Relaxed structures from a DFT study of an In vacancy near the interface of Al2O3 on cation-terminated In0.5Ga0.5As(001)

They can include metastable forms and reference structures, such as a clean host or a free molecule. Learned potentials proposed many of the starting structures, and made any amorphous part.

A periodic cell (Al58As48Ga28H2In27O98, net moment 1 μB), relaxed in r2SCAN:
261
Lattice="11.849 0 0 0 11.7451 0 0.4268 0.5867 31.418" pbc="T T T"
In 0.38 0.053 0.063
Ga 9.089 3.126 0.12
O 7.874 10.579 0.133
In 11.355 6.645 0.293
In 6.146 0.037 0.498
H 3.048 1.068 0.721
Ga 2.288 3.726 0.835
Ga 2.901 9.135 0.865
Ga 8.993 9.297 0.86
As 4.408 4.839 1.514
As 1.951 1.472 1.696
As 7.659 1.801 1.668
As 10.19 4.751 1.683
As 1.547 7.429 1.828
As 7.608 7.412 1.766
As 10.548 10.789 1.934
As 4.466 10.539 2.033
In 5.928 3.258 3.066
Ga 9.113 0.469 3.321
Ga 3.007 6.041 3.342
In 6.059 8.923 3.33
In 0.114 9.096 3.318
Ga 8.912 6.06 3.377
Ga 3.136 0.249 3.526
As 1.55 4.357 4.373
As 10.538 2.079 4.468
As 7.706 10.537 4.611
As 7.517 4.589 4.723
As 4.363 7.572 4.745
As 10.354 7.561 4.72
As 4.523 1.804 4.755
As 1.675 10.54 4.834
In 0.196 5.957 5.992
In 6.099 0.217 6.146
In 11.831 0.434 6.064
Ga 9.041 3.127 6.092
Ga 2.988 3.268 6.079
In 5.989 6.112 6.206
Ga 3.042 9.058 6.246
Ga 9 9.08 6.153
As 1.694 1.748 7.582
As 7.659 1.714 7.619
As 4.38 4.637 7.626
As 10.349 4.662 7.566
As 1.656 7.521 7.582
As 7.615 7.619 7.611
As 4.446 10.546 7.628
As 10.363 10.576 7.577
Ga 9.01 6.137 9.037
In 11.926 9.05 9.027
Ga 8.998 0.242 9.086
Ga 3.048 0.277 9.056
In 6.024 3.181 9.063
In 11.933 3.197 9.063
Ga 3.045 6.118 9.075
In 6.016 9.064 9.111
As 4.415 1.731 10.541
As 1.663 4.688 10.546
As 7.632 4.684 10.514
As 10.352 7.586 10.543
As 1.668 10.531 10.501
As 10.36 1.712 10.559
As 4.419 7.559 10.553
As 7.628 10.53 10.562
Ga 3.009 9.036 11.943
In 11.948 0.234 12.04
In 6.052 0.296 12.009
Ga 3.037 3.22 11.971
Ga 8.996 3.222 11.983
In 6.056 6.127 12.044
Ga 8.972 9.029 12.007
In 11.942 6.14 12.063
As 4.397 10.498 13.339
As 1.663 1.806 13.458
As 7.634 1.81 13.472
As 4.419 4.646 13.467
As 10.36 4.637 13.528
As 1.671 7.643 13.532
As 10.321 10.476 13.478
As 7.657 7.577 13.555
Ga 3.078 12.01 14.73
Ga 8.995 0.286 14.867
Ga 3.059 6.118 14.911
In 5.991 9.129 14.875
In 5.973 3.189 14.993
Ga 9.02 6.06 15.047
In 11.935 3.206 15.08
In 11.811 8.989 15.051
As 1.611 10.701 16.195
As 4.497 1.468 16.321
As 7.462 10.763 16.287
As 4.5 7.56 16.367
As 10.367 1.577 16.481
As 7.646 4.538 16.517
As 1.773 4.706 16.467
As 10.38 7.435 16.668
Ga 2.903 9.055 17.395
Ga 8.759 9.115 17.482
Ga 3.074 2.912 17.615
In 6.42 6.443 17.781
In 0.429 0.487 18.003
Ga 8.878 2.817 17.989
O 1.532 8.002 18.142
In 6.085 0.395 18.263
In 0.498 6.187 18.281
O 7.383 8.163 18.38
O 1.625 2.127 18.576
O 7.848 1.5 18.921
O 4.339 3.335 18.937
H 9.65 3.694 19.011
O 2.822 10.025 19.079
O 8.755 10.171 19.109
O 3.38 6.029 19.503
O 4.345 0.707 19.599
Al 1.365 8.987 19.577
Al 7.231 9.301 19.744
O 5.737 10.254 19.663
O 0.741 4.633 19.753
Al 4.59 4.845 19.775
O 6.082 5.836 19.784
O 11.515 9.347 19.824
O 11.668 11.774 19.94
Al 1.167 2.964 20.059
Al 10.202 10.649 20.111
Al 4.052 10.791 20.133
O 11.811 6.971 20.465
Al 4.388 2.253 20.568
Al 8.025 1.486 20.74
O 11.485 2.51 20.816
O 6.289 2.217 20.9
O 2.285 8.326 20.941
Al 3.118 6.819 20.988
O 9.59 0.502 21.108
O 2.613 2.937 21.083
Al 0.482 5.523 21.237
O 7.216 8.219 21.187
Al 6.219 6.722 21.349
Al 11.027 8.351 21.326
O 4.767 4.037 21.37
O 9.612 9.551 21.402
O 8.583 3.108 21.497
Al 11.445 0.848 21.612
O 3.213 10.627 21.793
Al 10.314 3.295 21.933
Al 6.728 3.702 21.905
O 7.362 11.943 21.925
O 2.146 5.667 21.988
O 4.572 6.935 21.982
O 4.32 1.214 22.175
O 10.981 4.918 22.222
O 1.266 0.931 22.382
Al 3.093 4.085 22.428
O 6.946 5.451 22.357
O 9.917 7.403 22.467
Al 8.516 8.565 22.485
O 0.359 9.061 22.513
Al 2.178 9.255 22.459
Al 6 1.104 22.61
Al 8.999 11.509 22.8
Al 2.891 12.112 22.814
O 10.882 11.456 23.021
O 11.027 2.34 23.252
O 6.538 2.712 23.362
Al 10.301 6.034 23.477
O 1.629 3.754 23.609
O 2.899 8.103 23.628
O 4.179 4.75 23.702
O 8.568 9.978 23.66
Al 1.053 2.071 23.78
Al 3.83 6.564 23.796
O 7.623 7.702 23.827
Al 11.825 10.233 23.803
O 8.854 1.179 23.955
Al 7.281 6.003 24.044
O 1.81 10.339 24.061
O 8.967 5.19 24.236
O 6.179 0.478 24.389
O 2.814 1.287 24.36
O 11.772 6.361 24.437
Al 7.347 1.79 24.604
Al 1.209 5.113 24.73
O 5.305 6.82 24.726
Al 10.332 1.695 24.895
Al 2.413 8.984 25.088
Al 8.186 8.954 25.085
O 12.108 1.463 25.229
Al 5.057 4.64 25.246
O 6.816 4.79 25.249
O 11.036 9.558 25.222
O 2.654 5.951 25.258
O 6.361 9.562 25.39
O 9.488 7.576 25.555
Al 8.558 4.15 25.702
Al 11.416 7.77 25.697
O 10.26 3.372 25.788
Al 3.7 1.464 25.884
Al 5.408 8.171 25.883
Al 6.084 11.24 25.868
O 4.646 3.019 25.991
O 7.849 2.528 26.074
O 1.256 8.316 26.209
O 3.739 8.766 26.211
O 9.768 0.506 26.275
O 1.063 4.312 26.318
O 4.582 11.822 26.566
O 8.598 9.716 26.681
Al 10.3 10.509 26.676
Al 0.749 1.058 26.835
O 4.551 5.357 26.907
Al 2.636 5.119 27.032
O 11.153 6.558 27.049
O 12.12 11.177 27.036
O 2.401 1.511 27.13
Al 11.444 3.683 27.099
Al 9.388 6.656 27.051
O 6.583 7.479 27.069
O 6.949 12.07 27.225
O 8.739 5.044 27.251
Al 8.475 1.272 27.363
Al 2.611 8.104 27.592
Al 4.871 3.665 27.754
O 11.574 2.084 27.872
O 1.927 6.465 27.994
Al 7.63 8.846 28.017
Al 5.617 6.336 28.115
O 3.123 3.833 28.245
O 10.825 9.463 28.187
O 4.178 7.559 28.398
O 6.052 9.716 28.427
Al 5.411 12.118 28.38
O 4.911 2.115 28.546
O 8.864 2.665 28.532
O 6.293 4.611 28.474
Al 12.114 6.224 28.459
O 8.866 7.471 28.458
Al 12.22 10.421 28.594
Al 8.042 4.212 28.707
O 11.787 4.505 28.71
O 1.964 9.529 28.683
Al 3.069 1.963 28.765
O 9.229 12.053 28.828
Al 10.534 1.452 29.208
O 3.694 11.909 29.154
Al 9.991 8.496 29.441
Al 5.194 8.57 29.422
O 8.428 9.506 29.504
O 6.197 7.121 29.731
O 11.418 7.204 29.679
O 11.758 11.795 29.675
Al 3.017 10.474 29.773
Al 8.066 11.159 29.791
O 6.506 12.018 29.857
O 1.771 2.196 29.988
Al 0.639 3.552 30.066
O 8.35 4.742 30.414
O 10.901 2.677 30.582
O 4.178 9.379 30.581
O 10.469 8.882 31.147
O 1.343 4.751 31.17
O 2.127 10.762 31.261
In 7.041 6.238 31.381

A periodic cell (Al58As48Ga28H2In27O98, charge +3), relaxed in r2SCAN:
261
Lattice="11.849 0 0 0 11.7451 0 0.4268 0.5867 31.418" pbc="T T T"
Ga 9.185 3.054 0.114
O 7.947 10.536 0.073
In 11.481 6.72 0.3
In 6.21 0.044 0.414
Ga 2.949 9.178 0.88
Ga 9.087 9.35 0.893
Ga 2.03 3.661 1.063
As 4.141 4.73 1.465
As 7.623 1.878 1.624
As 10.294 4.766 1.745
As 7.653 7.477 1.665
As 1.549 7.526 1.887
As 10.668 10.906 1.912
As 4.478 10.655 1.963
H 2.105 1.112 2.231
In 5.818 3.333 3.037
As 0.128 3.402 3.047
Ga 9.055 0.522 3.162
In 6.02 8.975 3.226
Ga 3.014 0.352 3.303
Ga 2.979 6.014 3.253
Ga 8.888 6.114 3.292
In 0.125 9.163 3.38
As 7.689 10.61 4.539
As 10.476 2.02 4.592
As 7.466 4.676 4.639
As 4.412 1.812 4.658
As 1.479 4.663 4.71
As 4.338 7.568 4.664
As 10.259 7.666 4.665
As 1.748 10.603 4.777
In 6.037 0.282 6.077
In 0.12 0.373 6.147
Ga 8.941 3.355 6.129
Ga 8.943 9.159 6.134
Ga 3.005 3.182 6.156
In 5.972 6.181 6.187
In 11.821 6.247 6.213
Ga 3.076 9.103 6.197
As 7.643 1.77 7.531
As 4.346 4.698 7.583
As 1.677 7.649 7.61
As 7.582 7.689 7.595
As 4.456 10.583 7.599
As 10.324 10.63 7.553
As 1.677 1.79 7.665
As 10.285 4.731 7.65
In 6.01 3.239 9.041
Ga 3.071 0.291 9.09
Ga 8.975 0.319 9.073
In 11.906 3.258 9.134
Ga 3.027 6.167 9.087
Ga 8.936 6.221 9.094
In 6.002 9.122 9.132
In 11.911 9.145 9.067
As 4.433 1.771 10.527
As 7.59 4.732 10.523
As 4.41 7.601 10.546
As 10.341 7.643 10.541
As 1.667 10.591 10.526
As 7.627 10.593 10.542
As 10.329 1.752 10.564
As 1.658 4.751 10.555
In 6.06 0.342 12.027
Ga 3.042 3.261 11.973
Ga 8.975 3.27 12
Ga 3.003 9.069 11.96
Ga 8.967 9.089 12.014
In 11.936 0.288 12.071
In 6.03 6.176 12.076
In 11.931 6.197 12.088
As 4.404 10.533 13.33
As 7.635 1.85 13.483
As 1.669 1.853 13.455
As 4.412 4.677 13.473
As 10.356 4.674 13.522
As 7.658 7.626 13.545
As 1.67 7.684 13.54
As 10.321 10.515 13.485
Ga 3.084 0.3 14.729
Ga 9.002 0.325 14.884
Ga 3.059 6.15 14.923
In 5.994 9.17 14.885
In 5.972 3.224 15.011
In 11.939 3.248 15.091
Ga 9.021 6.1 15.051
In 11.813 9.027 15.07
As 1.632 10.724 16.192
As 4.516 1.481 16.316
As 7.478 10.786 16.295
As 4.513 7.584 16.362
As 10.391 1.602 16.48
As 7.66 4.568 16.511
As 1.787 4.73 16.471
As 10.392 7.457 16.667
Ga 2.92 9.075 17.401
Ga 8.772 9.129 17.49
Ga 3.094 2.923 17.609
In 6.432 6.464 17.783
In 0.453 0.495 18.005
Ga 8.9 2.838 17.989
O 1.552 8.018 18.142
In 6.109 0.403 18.276
In 0.521 6.204 18.293
O 7.393 8.181 18.382
O 1.657 2.128 18.568
O 7.885 1.506 18.911
O 4.361 3.343 18.931
H 9.663 3.731 19.004
O 2.841 10.039 19.084
O 8.778 10.171 19.121
O 3.422 6.047 19.506
O 4.369 0.711 19.595
Al 1.393 8.994 19.586
O 0.789 4.628 19.742
O 5.76 10.26 19.678
Al 4.621 4.851 19.769
O 6.117 5.837 19.782
Al 7.25 9.307 19.757
O 11.535 9.328 19.823
O 11.709 11.753 19.938
Al 1.204 2.96 20.054
Al 10.235 10.633 20.111
Al 4.075 10.795 20.141
O 11.843 6.957 20.462
Al 4.412 2.263 20.555
Al 8.074 1.48 20.727
O 11.524 2.493 20.804
O 6.324 2.208 20.89
O 2.325 8.334 20.947
Al 3.164 6.831 20.995
O 9.636 0.491 21.112
O 2.646 2.941 21.087
Al 0.543 5.514 21.225
O 7.248 8.215 21.2
Al 6.254 6.716 21.346
Al 11.057 8.334 21.322
O 4.809 4.042 21.363
O 9.647 9.542 21.417
O 8.623 3.103 21.485
Al 11.484 0.83 21.604
O 3.244 10.63 21.816
Al 10.356 3.283 21.91
Al 6.764 3.704 21.884
O 7.404 11.939 21.911
O 2.195 5.671 21.993
O 4.616 6.939 22.003
O 4.352 1.232 22.163
O 11.043 4.9 22.207
O 1.296 0.928 22.384
Al 3.138 4.086 22.43
O 6.998 5.449 22.353
O 9.957 7.39 22.494
Al 8.548 8.553 22.483
O 0.389 9.042 22.5
Al 2.208 9.249 22.475
Al 6.04 1.12 22.56
Al 9.03 11.497 22.794
Al 2.93 12.135 22.798
O 10.911 11.448 23.048
O 11.063 2.347 23.248
O 6.574 2.72 23.346
Al 10.367 5.99 23.453
O 1.67 3.76 23.62
O 2.916 8.077 23.647
O 4.226 4.748 23.707
O 8.572 9.965 23.664
Al 1.087 2.078 23.771
Al 3.871 6.553 23.791
Al 11.837 10.189 23.796
O 7.68 7.679 23.86
O 8.886 1.176 23.951
Al 7.375 5.966 24.031
O 1.802 10.293 24.097
O 9.032 5.171 24.243
O 6.211 0.472 24.342
O 2.841 1.286 24.36
O 11.775 6.332 24.5
Al 7.378 1.793 24.574
Al 1.253 5.101 24.758
O 5.318 6.791 24.785
Al 10.377 1.698 24.867
Al 2.398 8.938 25.108
Al 8.271 8.91 25.083
O 12.149 1.504 25.238
O 11.018 9.483 25.198
Al 5.094 4.666 25.264
O 6.865 4.792 25.259
O 2.707 5.918 25.299
O 6.406 9.529 25.553
Al 8.592 4.136 25.71
O 10.281 3.353 25.816
O 9.435 7.554 25.78
Al 11.4 7.718 25.767
Al 6.071 11.257 25.793
Al 3.716 1.477 25.883
Al 5.394 8.125 25.927
O 4.659 3.033 26.009
O 7.857 2.499 26.082
O 3.736 8.731 26.23
O 9.831 0.513 26.251
O 1.11 4.285 26.346
O 1.252 8.274 26.256
O 4.595 11.817 26.533
O 8.641 9.793 26.623
Al 10.346 10.518 26.61
Al 0.792 1.042 26.82
O 4.609 5.33 26.977
O 12.153 11.148 26.963
Al 11.485 3.668 27.099
Al 2.692 5.062 27.056
O 11.169 6.521 27.141
O 2.436 1.48 27.162
O 6.617 7.557 27.194
O 6.989 11.958 27.188
Al 8.491 1.201 27.303
O 8.75 4.989 27.287
Al 9.402 6.603 27.258
Al 2.633 8.049 27.599
Al 7.365 9.222 27.745
Al 4.927 3.616 27.786
O 11.655 2.076 27.909
O 1.992 6.402 28.017
O 10.844 9.414 28.109
Al 5.644 6.309 28.194
O 3.165 3.767 28.305
O 4.207 7.537 28.419
O 5.829 9.87 28.433
Al 5.424 11.987 28.357
O 4.976 2.034 28.528
O 8.93 2.55 28.535
O 6.359 4.566 28.529
Al 12.19 6.193 28.507
Al 0.418 10.359 28.498
Al 8.099 4.098 28.705
O 11.813 4.476 28.745
O 1.995 9.496 28.678
Al 3.142 1.898 28.792
O 9.273 11.938 28.756
O 9.121 7.093 28.928
Al 10.507 1.408 29.132
O 3.716 11.871 29.172
O 8.326 9.403 29.285
Al 10.079 8.518 29.408
Al 5.183 8.558 29.451
O 11.767 11.712 29.582
O 11.689 7.319 29.707
Al 8.123 11.087 29.747
O 6.178 7.115 29.802
Al 3.026 10.44 29.773
O 6.586 11.98 29.816
Al 0.652 3.437 30.023
O 1.841 2.094 30.119
O 8.578 4.686 30.355
O 10.94 2.554 30.582
O 4.164 9.346 30.616
In 7.965 6.737 30.708
O 10.445 8.878 31.123
O 1.235 4.567 31.238
In 0.795 0.592 31.341
O 2.157 10.784 31.274

A periodic cell (Al58As48Ga28H2In27O98, charge +1, net moment 2 μB), relaxed in r2SCAN:
261
Lattice="11.849 0 0 0 11.7451 0 0.4268 0.5867 31.418" pbc="T T T"
In 0.386 0.072 0.029
O 7.874 10.582 0.133
Ga 9.161 3.21 0.151
In 11.285 6.521 0.314
In 6.137 0.031 0.483
H 3.034 1.058 0.714
Ga 2.312 3.729 0.772
Ga 8.969 9.272 0.847
Ga 2.884 9.124 0.859
As 4.409 4.844 1.502
As 7.645 1.821 1.629
As 1.941 1.491 1.68
As 10.406 4.564 1.815
As 1.519 7.41 1.801
As 7.567 7.422 1.771
As 10.547 10.775 1.901
As 4.446 10.546 2.021
In 5.917 3.249 3.052
Ga 9.009 0.399 3.206
Ga 8.962 5.993 3.212
Ga 2.961 6.025 3.308
In 6.011 8.899 3.296
In 0.092 9.071 3.295
Ga 3.132 0.267 3.496
As 1.54 4.329 4.4
As 7.662 10.51 4.606
As 10.318 1.851 4.702
As 7.512 4.636 4.668
As 4.326 7.548 4.733
As 10.322 7.532 4.67
As 4.509 1.811 4.753
As 1.693 10.511 4.791
In 0.193 5.977 5.963
In 6.079 0.221 6.137
In 0.098 0.344 6.143
Ga 3.005 3.286 6.094
Ga 8.998 9.054 6.119
Ga 8.934 3.262 6.16
In 5.987 6.126 6.18
Ga 3.041 9.044 6.238
As 7.634 1.717 7.621
As 1.718 1.774 7.61
As 4.388 4.659 7.628
As 10.357 4.702 7.575
As 1.643 7.524 7.58
As 7.603 7.626 7.602
As 4.435 10.545 7.622
As 10.335 10.562 7.577
In 11.924 9.049 9.036
Ga 3.054 0.277 9.08
Ga 8.995 0.258 9.096
In 6.01 3.199 9.085
In 11.92 3.206 9.076
Ga 3.038 6.127 9.083
Ga 8.998 6.158 9.052
In 6.01 9.071 9.113
As 1.657 4.696 10.547
As 7.628 4.695 10.52
As 1.66 10.537 10.505
As 4.413 1.737 10.553
As 10.353 1.723 10.565
As 4.412 7.57 10.553
As 10.343 7.599 10.552
As 7.621 10.54 10.557
In 6.056 0.304 12.028
Ga 3.03 3.233 11.99
Ga 8.992 3.234 12.002
Ga 3.003 9.043 11.959
Ga 8.967 9.045 12.022
In 11.945 0.244 12.055
In 6.049 6.139 12.058
In 11.939 6.15 12.078
As 4.392 10.51 13.341
As 1.656 1.817 13.466
As 7.632 1.822 13.481
As 4.414 4.659 13.473
As 10.355 4.65 13.536
As 1.667 7.653 13.539
As 10.318 10.49 13.484
As 7.653 7.589 13.557
Ga 3.076 0.278 14.746
Ga 8.994 0.297 14.886
Ga 3.055 6.128 14.93
In 5.987 9.143 14.887
In 5.971 3.203 15.01
In 11.932 3.221 15.1
Ga 9.017 6.076 15.067
In 11.807 9 15.068
As 1.609 10.712 16.2
As 4.5 1.478 16.325
As 7.456 10.775 16.292
As 4.499 7.571 16.372
As 10.369 1.586 16.489
As 7.645 4.552 16.524
As 1.77 4.716 16.479
As 10.381 7.447 16.678
Ga 2.904 9.066 17.404
Ga 8.759 9.127 17.494
Ga 3.074 2.916 17.628
In 6.419 6.454 17.797
In 0.43 0.489 18.022
Ga 8.879 2.822 18.004
O 1.527 8.017 18.14
In 6.086 0.402 18.29
In 0.511 6.197 18.315
O 7.381 8.177 18.383
O 1.623 2.133 18.577
O 7.854 1.502 18.924
O 4.343 3.341 18.936
H 9.65 3.713 19.012
O 2.823 10.035 19.079
O 8.755 10.183 19.11
O 3.374 6.031 19.503
O 4.339 0.714 19.593
Al 1.364 8.998 19.582
O 5.741 10.268 19.663
O 0.745 4.631 19.761
Al 4.586 4.848 19.782
O 6.077 5.842 19.786
Al 7.234 9.31 19.757
O 11.513 9.347 19.824
O 11.671 11.775 19.95
Al 1.167 2.961 20.069
Al 10.203 10.653 20.122
Al 4.052 10.799 20.141
O 11.809 6.966 20.46
Al 4.391 2.255 20.576
Al 8.028 1.484 20.75
O 11.481 2.511 20.812
O 6.29 2.214 20.896
O 2.284 8.327 20.938
Al 3.117 6.821 20.993
O 9.591 0.499 21.113
O 2.617 2.936 21.084
Al 0.481 5.521 21.248
O 7.213 8.221 21.189
Al 11.024 8.348 21.327
O 4.769 4.035 21.371
Al 6.219 6.723 21.357
O 9.607 9.546 21.399
O 8.584 3.106 21.498
Al 11.441 0.858 21.633
O 3.213 10.623 21.791
Al 10.314 3.295 21.936
Al 6.728 3.699 21.909
O 7.361 11.936 21.924
O 2.146 5.667 21.99
O 4.571 6.933 21.982
O 4.322 1.203 22.171
O 10.981 4.916 22.229
O 1.27 0.929 22.384
Al 3.092 4.084 22.434
O 6.947 5.448 22.357
O 9.919 7.399 22.466
Al 8.517 8.561 22.49
O 0.359 9.058 22.511
Al 2.177 9.252 22.461
Al 6.001 1.096 22.616
Al 8.996 11.504 22.808
Al 2.891 12.105 22.818
O 10.879 11.449 23.027
O 11.03 2.321 23.24
O 6.536 2.706 23.361
Al 10.3 6.035 23.486
O 1.629 3.752 23.607
O 2.9 8.1 23.628
O 4.181 4.747 23.703
O 8.57 9.972 23.663
Al 1.064 2.066 23.786
Al 3.831 6.561 23.803
O 7.624 7.696 23.827
Al 11.825 10.227 23.807
O 8.85 1.179 23.955
Al 7.283 5.998 24.046
O 1.812 10.338 24.058
O 8.967 5.184 24.236
O 6.179 0.473 24.39
O 2.818 1.287 24.359
O 11.777 6.36 24.438
Al 7.344 1.789 24.61
Al 1.213 5.112 24.73
O 5.308 6.813 24.729
Al 10.334 1.684 24.892
Al 8.189 8.946 25.089
Al 2.418 8.983 25.089
O 12.111 1.459 25.229
Al 5.059 4.637 25.247
O 11.037 9.552 25.226
O 6.819 4.783 25.25
O 2.659 5.948 25.259
O 6.367 9.555 25.391
O 9.49 7.567 25.553
Al 8.56 4.144 25.703
Al 11.421 7.767 25.699
O 10.262 3.363 25.778
Al 3.704 1.46 25.884
Al 5.411 8.166 25.885
Al 6.085 11.232 25.866
O 4.649 3.014 25.991
O 7.849 2.524 26.082
O 1.262 8.315 26.209
O 3.744 8.764 26.21
O 9.769 0.499 26.272
O 1.068 4.306 26.314
O 4.583 11.815 26.565
O 8.603 9.705 26.688
Al 10.302 10.502 26.683
Al 0.748 1.05 26.838
O 4.557 5.349 26.912
Al 2.641 5.112 27.034
O 12.115 11.17 27.039
O 2.403 1.501 27.129
Al 11.445 3.677 27.087
O 11.157 6.563 27.052
Al 9.393 6.651 27.053
O 6.587 7.475 27.072
O 6.951 12.061 27.221
O 8.751 5.035 27.253
Al 8.476 1.262 27.358
Al 2.613 8.1 27.591
Al 4.88 3.659 27.755
O 11.578 2.083 27.873
O 1.931 6.459 27.992
Al 7.635 8.838 28.023
Al 5.622 6.33 28.115
O 3.129 3.823 28.246
O 10.828 9.451 28.202
O 4.181 7.557 28.397
O 6.059 9.714 28.436
Al 5.414 12.108 28.374
O 4.918 2.106 28.543
O 8.886 2.657 28.538
O 6.306 4.604 28.479
Al 12.119 6.219 28.458
O 8.865 7.459 28.463
Al 12.218 10.418 28.599
Al 8.058 4.206 28.714
O 11.783 4.5 28.694
O 1.964 9.527 28.683
Al 3.079 1.952 28.758
O 9.227 12.045 28.821
Al 10.509 1.474 29.202
O 3.699 11.903 29.156
Al 5.192 8.568 29.422
Al 9.995 8.474 29.451
O 8.434 9.495 29.516
O 6.195 7.118 29.731
O 11.416 7.179 29.689
O 11.744 11.795 29.673
Al 3.016 10.469 29.771
Al 8.068 11.151 29.785
O 6.508 12.013 29.853
O 1.782 2.183 29.984
Al 0.649 3.543 30.034
O 8.371 4.753 30.421
O 10.918 2.683 30.582
O 4.175 9.374 30.585
O 1.383 4.758 31.1
O 10.434 8.805 31.181
O 2.121 10.764 31.258
In 7.074 6.255 31.362
